Simulation summary

Task: estimate the HSE06 result for an O vacancy with 2 added H near the a-HfO2/a-SiO2 interface (model 2) (in the amorphous HfO2, 0.3 Å away from interface 1) (remark: one site in one model; a lower structure may be missing; the passivant doesn't stay bonded at the defect; includes a wider rearrangement of the stack; an unsure charge correction; not checked against measurements).
Answer: binding energy (positive if bound) relative to 2 separate atoms of interstitial H 3.9 Å into the amorphous SiO2 (Fermi level at the VBM of amorphous HfO2) -0.16 eV